VSiP [P4/nmm] by DFT-HSE06 => ΔEf -0.61 eV atom⁻¹
Ag4Sn [C2/m] by optB86b-vdW (remark: doubtful: it includes the strain energy of another functional's geometry) => ΔEf -0.02 eV atom⁻¹